When Sr2CaTeO6 [No. 225] is calculated with r²SCAN, the density is 5.19 g/cm³ and the cohesive energy is 5.07 eV/atom.

When sodium manganese oxide (Na2MnO3) [No. 12] is calculated with r2SCAN+U, the density is 4.00 g/cm³ and the energy above competing phases is -75 meV/atom.

We ran r²SCAN on the Th-Os compound Th2Os [No. 140] and found that its density is 13.92 g/cm³, its cohesive energy is 6.92 eV/atom and its states at Fermi level is 0.95 per eV per atom.

When manganese gold fluoride (MnAuF5) [No. 2] is calculated with r2SCAN+U, the density is 5.58 g/cm³ and the states at Fermi level is 0.141 per eV per atom.

We ran GGA-PBE on Dy2O2Te (dysprosium oxytelluride) [No. 164] and found that its density is 8.39 g/cm³ and its energy above competing phases is 80 meV/atom.

Experimentally, TlBr (Pm-3m) has a density of 7.57 g/cm³ (single crystal, 293 K) and a cohesive energy of 2.4 eV per atom. We ran r2SCAN+rVV10 on NaCl-type thallium bromide and found that its density is 6.56 g/cm³, its energy above competing phases is 33 meV/atom and its cohesive energy is 2.84 eV/atom.

We ran r²SCAN on the Nb-Sn compound Nb3Sn2 [No. 166] and found that its density is 8.02 g/cm³, its energy above competing phases is 110 meV/atom, its cohesive energy is 5.25 eV/atom and its states at Fermi level is 0.81 per eV per atom.

When half-Heusler VRuSb [No. 216] is calculated with r²SCAN, the density is 8.39 g/cm³ and the cohesive energy is 4.82 eV/atom.